Sn<sub>3</sub>S<sub>5</sub>Se in #156, P incorporated on the S sublattice (PS) (site 1 of 5), 1 in every 20 substituted by PBE+D3(BJ) -> total spin moment m<sub>s</sub> of the cell 1 Bohr magnetons, maximum site-projected spin moment 0.220 Bohr magnetons
calcite-type NiCO<sub>3</sub>, neutral H at an interstitial site (H<sub>i</sub>), supercell of 40 atoms by r²SCAN (remark: doubtful) -> total spin moment m<sub>s</sub> of the cell 0.024 Bohr magnetons, maximum site-projected spin moment 1.634 Bohr magnetons